{"compound": "Pca2_1 Hf0.5Zr0.5O2 (100) slab in vacuum (6 cation layers)", "system": "polar axis c, Hf and Zr in alternate planes, 1×2 cell, bare, doped with 1 Ge for Hf per 51 Å² cell, dopants in the middle layers", "method": "r²SCAN+rVV10", "remark": "not checked against measurements; includes the doped film's leaving its phase", "reaction energy for Ge doping that consumes rutile GeO2 and yields monoclinic HfO2 [eV per Ge]": -0.042}
{"compound": "free-standing (101) slab of tetragonal (P42/nmc) ZrO2 with 6 cation layers", "system": "indexed on a 3.6 × 3.6 × 5.2 Å cell, bare, doped with 1 Ge for Zr per 45 Å² cell, dopants in the middle layers", "method": "PBEsol on r²SCAN+rVV10 geometries", "remark": "not checked against measurements", "reaction energy for Ge doping that consumes rutile GeO2 and yields monoclinic ZrO2 [eV per Ge]": 0.161, "magnitude of the dopant-induced change in the vacuum potential step across the slab [eV]": 0.02}